First-principles data

Crystal, Symmetry, System, Method, Remark, Result
Hf₃Cu₄Ga₄, Immm, -, "phonons alone in r²SCAN, at 300 K", -, electronic mean free path ℓ at room temperature calculated with r²SCAN 8.7 nm
CuMnGaS₃, I4̄2d, temperature: 300, r2SCAN meta-GGA, without scattering by spins, "lattice contribution to the thermal conductivity at room temperature, maximized over direction (Boltzmann equation, r2SCAN functional) 7.74 W m⁻¹ K⁻¹; direction-averaged phonon thermal conductivity of the isotopically pure crystal at room temperature from the Boltzmann transport equation with r2SCAN 7.12 W m⁻¹ K⁻¹; aa component of the lattice thermal conductivity tensor at room temperature (BTE with r2SCAN force constants) 7.74 W m⁻¹ K⁻¹; κ_ph(300 K) parallel to b from the Peierls–Boltzmann equation at the r²SCAN level 7.74 W m⁻¹ K⁻¹; c-axis lattice thermal conductivity at room temperature from the Boltzmann transport equation with r2SCAN 5.76 W m⁻¹ K⁻¹"
Nd2O2Se, P-3m1, (01-11) surface, r2SCAN meta-GGA, 4f levels left out, E_vac − E_VBM 4.85 eV
K2LiAlAs2, Ibam, -, r²SCAN+rVV10, -, ρ 2.97 g/cc; E_hull (compound itself excluded from the hull) -78 meV/atom; cohesion energy 3.02 eV atom⁻¹